Simulation summary

Formula  System  Functional  Remark  Result
free pair of neutral platinum and gold atoms  lowest state found, impact parameter b = 0, vs. Ecm  scalar-relativistic r²SCAN  not checked against measurements; lacks spin-orbit coupling, which matters here  distance of closest approach (at 1 eV) 1.960 Å; distance of closest approach (at 3 eV) 1.885 Å; distance of closest approach (at 10 eV) 1.730 Å; distance of closest approach (at 30 eV) 1.530 Å; distance of closest approach (at 100 eV) 1.273 Å
an isolated pair of neutral Cd and Lu atoms  lowest electronic state found, head-on collision, by centre-of-mass energy  scalar-relativistic CCSD(T)  not checked against measurements  distance of closest approach (at 1 eV) 2.393 Å; distance of closest approach (at 3 eV) 2.152 Å; distance of closest approach (at 10 eV) 1.821 Å; distance of closest approach (at 30 eV) 1.513 Å; distance of closest approach (at 100 eV) 1.208 Å
an isolated pair of neutral Ga and I atoms  lowest electronic state found, head-on collision, by centre-of-mass energy  scalar-relativistic PBE0  not checked against measurements  distance of closest approach (at 1 eV) 1.896 Å; distance of closest approach (at 3 eV) 1.818 Å; distance of closest approach (at 10 eV) 1.646 Å; distance of closest approach (at 30 eV) 1.416 Å; distance of closest approach (at 100 eV) 1.131 Å; distance of closest approach (at 300 eV) 0.894 Å
an isolated pair of neutral H and Ir atoms  lowest electronic state found, head-on collision, by centre-of-mass energy  scalar-relativistic Hartree-Fock  not checked against measurements  distance of closest approach (at 300 eV) 0.3739 Å; distance of closest approach (at 1000 eV) 0.2244 Å; distance of closest approach (at 3000 eV) 0.1307 Å
an isolated pair of neutral C and Ta atoms  lowest electronic state found, head-on collision, by centre-of-mass energy  scalar-relativistic ωB97M-V  not checked against measurements  distance of closest approach (at 300 eV) 0.637 Å; distance of closest approach (at 1000 eV) 0.4371 Å; distance of closest approach (at 3000 eV) 0.2903 Å
free pair of neutral arsenic and osmium atoms  lowest state found, impact parameter b = 0, vs. Ecm  scalar-relativistic PBE0  not checked against measurements; lacks spin-orbit coupling, which matters here  distance of closest approach (at 1 eV) 1.742 Å; distance of closest approach (at 3 eV) 1.687 Å; distance of closest approach (at 10 eV) 1.563 Å; distance of closest approach (at 30 eV) 1.386 Å; distance of closest approach (at 100 eV) 1.139 Å; distance of closest approach (at 300 eV) 0.906 Å
free pair of neutral nitrogen and thallium atoms  lowest state found, impact parameter b = 0, vs. Ecm  scalar-relativistic Hartree-Fock  not checked against measurements; lacks spin-orbit coupling, which matters here  distance of closest approach (at 1 eV) 1.921 Å; distance of closest approach (at 3 eV) 1.722 Å; distance of closest approach (at 10 eV) 1.454 Å; distance of closest approach (at 30 eV) 1.186 Å; distance of closest approach (at 100 eV) 0.918 Å
free pair of neutral fluorine and osmium atoms  lowest state found, impact parameter b = 0, vs. Ecm  scalar-relativistic LDA  not checked against measurements; lacks spin-orbit coupling, which matters here  distance of closest approach (at 1 eV) 1.383 Å; distance of closest approach (at 3 eV) 1.342 Å; distance of closest approach (at 10 eV) 1.244 Å; distance of closest approach (at 30 eV) 1.099 Å; distance of closest approach (at 100 eV) 0.891 Å